rhombohedral Hf2ZnC [R-3m, No. 166]; PBEsol; elastic Debye temperature 346.5 K
tetragonal FeNi4Pt4 [I4/mmm, No. 139]; EAM (force field); elastic Debye temperature 268.9 K
Ta4Ru2NiPdSn4 [I-4]; HSE06; elastic Debye temperature 329.6 K
orthorhombic Ti5Ir6Zn [Immm, No. 71]; PBEsol; elastic Debye temperature 357.5 K
orthorhombic TaMo3 [Immm, No. 71]; r²SCAN; elastic Debye temperature 398.8 K
monoclinic Sc6Se5S [C2/m, No. 12]; PBEsol; elastic Debye temperature 391.1 K
monoclinic MoCrP4 [Cm, No. 8]; PET-OMat-S (machine-learned potential); elastic Debye temperature 601.2 K
V2FeNiSn2 [I-42d]; r²SCAN; elastic Debye temperature 366.2 K
Ba2MgGa2As4 [C2/m]; SevenNet-0 (machine-learned potential); elastic Debye temperature 191.2 K
monoclinic Pd8CuIn2 [C2/m, No. 12]; PBEsol; elastic Debye temperature 286.6 K
orthorhombic MnCoAlB2 [Amm2, No. 38]; PBEsol; elastic Debye temperature 741.2 K
Mo2RuCu [P4mm]; PBEsol; elastic Debye temperature 340.8 K